Calculated properties

| Formula | Symmetry | Method | Remark | Result | measured |
|---|---|---|---|---|---|
| BiOI(001) deposited on BaSnO3(110), lattice match 2 | - | r²SCAN+rVV10 | - | work of separation 0.335 J/m²; shortest distance across 3.35 Å; interface dipole 0.0739 eV | - |
| R-3 BaSnF6(11-20) on F-43m AlP(110) | - | r²SCAN+rVV10 with HSE06 band edges | - | valence offset (film less substrate) -5.90 eV; conduction offset (film less substrate) -0.418 eV | - |
| SrF2(110)/SiO2(100) (P41212), lattice match 2 | - | r²SCAN+rVV10 with HSE06 band edges | - | valence offset (film less substrate) -0.706 eV; conduction offset (film less substrate) 0.809 eV | - |
| tetragonal BeCo2ReTi2 | P4/mmm, no. 123 | DFT (PBEsol) | - | net magnetic moment 0.00 μB/atom | - |
| (112) orthorhombic PZr3 surface | Cmcm, no. 63 | r2SCAN meta-GGA | - | surface energy 1.86 J/m2 | - |
| ZnSnP2(110)/LiZnP(110) | - | r²SCAN+rVV10 with HSE06 band edges | - | valence offset (film less substrate) -0.300 eV; conduction offset (film less substrate) -0.434 eV | - |
| Pm-3m HoTl(110) on Fm-3m SrO(100), fit 2 | - | r²SCAN+rVV10 with HSE06 band edges | this method failed a lab check: a barrier's change between two metals on one substrate; 4f levels left out | electron barrier -0.0893 eV; hole barrier 4.86 eV | - |
| cubic CdS(100) deposited on BaZnOS(010) | - | r²SCAN+rVV10 | - | work of separation 0.960 J/m²; shortest distance across 2.69 Å; interface dipole 1.80 eV | - |
| 1L-WSe2/1T-TaS2 | - | r²SCAN+rVV10 with HSE06 band edges | this method failed a lab check: a barrier's change between two contacts, against spectra | electron barrier 1.52 eV; hole barrier 0.232 eV | - |
| Fm-3m LiCl(100) on Pbcn MgNb2O6(110) | - | r²SCAN+rVV10 | - | work of separation 0.595 J/m²; shortest distance across 1.90 Å; interface dipole 0.164 eV | - |
| cubic AlTaV2 | Fm-3m, no. 225 | r2SCAN meta-GGA | - | formation energy -0.32 eV/atom | - |
| hexagonal MoTe2(0001) deposited on V2O5(001) | - | r²SCAN+rVV10 | - | work of separation 0.347 J/m²; shortest distance across 3.20 Å; interface dipole -2.46 eV | - |
| (031) cementite-type PPd3 surface | - | r2SCAN meta-GGA | - | surface energy 1.28 J/m2 | - |
| YTaO4(001) deposited on LuPO4(110) | - | r²SCAN+rVV10 | - | work of separation 1.20 J/m²; shortest distance across 2.17 Å; interface dipole 0.185 eV | - |
| TiO2(110) (P42/mnm) deposited on HfSiO4(101), lattice match 3 | - | r²SCAN+rVV10 | - | work of separation 0.888 J/m²; shortest distance across 1.89 Å; interface dipole 0.607 eV | - |
| NaCl(100) deposited on ZrOS(100) | - | r²SCAN+rVV10 | - | work of separation 0.887 J/m²; shortest distance across 2.41 Å; interface dipole -0.594 eV | - |
| IrO2(101) deposited on TiSi2(001) (Cmcm) | - | r²SCAN+rVV10 | - | work of separation 3.89 J/m²; shortest distance across 1.69 Å; contact potential 0.890 eV | - |
| ZnO(11-20) deposited on Cu3TaS4(100) | - | r²SCAN+rVV10 | - | work of separation 0.801 J/m²; shortest distance across 1.85 Å; interface dipole -0.0162 eV | - |
| Fm-3m LiF(100) on Pnnm CaCl2(010), fit 3 | - | r²SCAN+rVV10 | - | work of separation 0.134 J/m²; shortest distance across 2.42 Å; interface dipole -2.47 eV | - |
| cubic Nb3Re4Zr | Im-3m, no. 229 | r2SCAN meta-GGA | - | density 13.94 g/cm³; energy above competing phases 31 meV/atom; cohesive energy 7.22 eV/atom; states at Fermi level 0.57 per eV per atom | - |
| NaTa2Mo2C4F | P4/nmm | r2SCAN meta-GGA | - | bulk modulus 192 GPa | - |
| RbBr(100)/AgCd2GaS4(100) | - | r²SCAN+rVV10 with HSE06 band edges | - | valence offset (film less substrate) -2.08 eV; conduction offset (film less substrate) 1.06 eV | - |
| (102) tetragonal Be2OsRe3Zr3 surface | P4322, no. 95 | r2SCAN meta-GGA | - | surface energy 2.75 J/m2 | - |
| orthorhombic calcium orthostannate | Pbam, no. 55 | r2SCAN meta-GGA | - | density 4.79 g/cm³; energy above competing phases -26 meV/atom; cohesive energy 5.42 eV/atom | - |
| rhombohedral BiCdInMgO6 | R3, no. 146 | r2SCAN meta-GGA | - | density 7.33 g/cm³; energy above competing phases 10 meV/atom; cohesive energy 4.10 eV/atom | - |
| (10-10) hexagonal BCoRe2Si2Ta3 surface | P-62m, no. 189 | r2SCAN meta-GGA | - | surface energy 2.61 J/m2 | - |
| Pd2B(101) deposited on MgO(100), lattice match 2 | - | r²SCAN+rVV10 | - | shortest distance across 2.38 Å; interface dipole 1.46 eV | - |
| GaP(110) deposited on Cu2SnS3(010) | - | r²SCAN+rVV10 | - | work of separation 1.73 J/m²; shortest distance across 2.23 Å; interface dipole -0.391 eV | - |
| RbCl(100)/InI(010) | - | r²SCAN+rVV10 with HSE06 band edges | - | valence offset (film less substrate) -2.98 eV; conduction offset (film less substrate) 1.89 eV | - |
| Ti(0001) deposited on GaSe(0001) (P63/mmc) | - | r²SCAN+rVV10 | - | shortest distance across 2.39 Å; interface dipole -0.518 eV | - |
| rhombohedral LaAlO3 | R-3c | DFT (PBEsol) | - | density 6.58 g/cm³; energy above competing phases -85 meV/atom | density 6.51 g/cm³ (rhombohedral perovskite) |
| pyrite-type zinc disulfide | - | r2SCAN meta-GGA | - | computed band gap 1.81 eV | band gap 2.7 eV |